DFT results

- EuNiGe2 in Cmcm, (001) surface plane, EuNiGe2-terminated, with EuNiGe2 beneath: r2SCAN directionally averaged tensile surface stress 2.2 N/m
- NiAs-type CrSb in P6_3/mmc, (10-10) surface plane, Sb-terminated, with 2 Cr beneath: r2SCAN directionally averaged tensile surface stress -0.2 N/m
- Mn2GeC in P6_3/mmc, (10-10) surface plane, terminated by Ge (out of Mn2Ge), with 2 Mn (out of Mn2Ge) and 2 C beneath: r2SCAN directionally averaged tensile surface stress 1.1 N/m
- CaNiGa2 in Cmcm, (001) surface plane, Ga-terminated, with CaNi beneath: r2SCAN directionally averaged tensile surface stress 0.3 N/m
- Heusler Fe2VSi, (100) surface plane, terminated by a half layer of Fe, with VSi beneath: r2SCAN directionally averaged tensile surface stress 3.4 N/m
- C15 GdFe2, (100) surface plane, terminated by a half layer of Fe, with Gd beneath: r2SCAN directionally averaged tensile surface stress 1.4 N/m
- Nb5Ga3 in I4/mcm, (100) surface plane, Nb-terminated, with Ga beneath: r2SCAN directionally averaged tensile surface stress 1.9 N/m
- rock-salt PrO, (111) surface plane, terminated by a half layer of Pr, with O beneath: r2SCAN directionally averaged tensile surface stress 0.0 N/m
- TaSi in Immm, (110) surface plane, Si-terminated, with 2 Ta beneath: r2SCAN directionally averaged tensile surface stress 0.7 N/m
- MgRh4 in I4/m, (110) surface, ending in half a plane of Mg over Rh: r2SCAN directionally averaged tensile surface stress 2.0 N/m
- BaNiS2 in P4/nmm, (111) surface plane, Ni-terminated, with Ba beneath: r2SCAN directionally averaged tensile surface stress 0.8 N/m
- AuV2S4 in Imm2, (010) surface plane, terminated by a half layer of Au, with 2 S beneath: r2SCAN directionally averaged tensile surface stress 1.0 N/m
- SrCd2As2 in P-3m1, (0001) surface plane, Cd-terminated, with As beneath: r2SCAN+rVV10 directionally averaged tensile surface stress 0.4 N/m
- LaNi4B in P6/mmm, (10-11) surface plane, terminated by a half layer of La, with Ni beneath: r2SCAN directionally averaged tensile surface stress 2.1 N/m
- Fe3PtN in Pm-3m, (111) surface, ending in half a plane of N over Fe3Pt: r2SCAN directionally averaged tensile surface stress 2.3 N/m
- ZrAl3-type Pd3In in I4/mmm, (114) surface, ending in Pd3In over Pd3In: r2SCAN directionally averaged tensile surface stress 2.0 N/m